DD-PBE0 on HSE06 geometries run on baddeleyite-type hafnium dioxide, C-Sc pair (C_{O}–Sc_{Hf}), charge +1, spin 1, on the O site with 3 Hf at a mean 2.08 Å, about C1 symmetry, nucleus: Hf with 7 O at 2.03 to 2.32 Å, 3.16 Å from the atom with the most spin (remark: the ground state is unsure) finished: net spin on the atom (in its Voronoi cell) = 0.021 electrons
HSE06 run on 3C-SiC (F-43m), Ru on Si's site, 3C polytype, charge +1, spin 1/2, about D2d symmetry, nucleus: Si with 4 C at 1.88 to 1.89 Å, 6.17 Å from the atom with the most spin, mean of 4 alike finished: net spin on the atom (in its Voronoi cell) = 0.002 electrons, net p spin on the atom (in its PAW sphere) = 0.001 electrons